monoclinic Zr₅Se₂S₄ (space group C2/m, no. 12), (101̄) slab
functional: r2SCAN meta-GGA
γ_surf: 0.5 J m-2

tetragonal La₂TlIn (space group P4/mmm, no. 123), (102) slab
functional: r2SCAN meta-GGA
remark: perhaps lowered by a distortion
γ_surf: 0.8 J m-2

LaRu3B2 (space group P6/mmm), (30-31) surface
functional: r2SCAN meta-GGA
γ_surf: 2.0 J m-2

alpha-Zr₂O(PO₄)₂ (space group C2/m, no. 12), (201) slab
functional: r2SCAN meta-GGA
γ_surf: 0.8 J m-2

monoclinic LaPd₃Si₂ (space group C2/m, no. 12), (100) slab
functional: r2SCAN meta-GGA
γ_surf: 1.2 J m-2

rhombohedral Ti₃PtC (space group R3̄c, no. 167), (101̄4) slab
functional: r2SCAN meta-GGA
γ_surf: 2.4 J m-2

monoclinic BaCuBr₃ (space group P2₁/c, no. 14), (100) slab
functional: r2SCAN+rVV10
γ_surf: 0.2 J m-2

Ta3Al2N (space group P4132), (111) surface
functional: r2SCAN+rVV10
γ_surf: 2.6 J m-2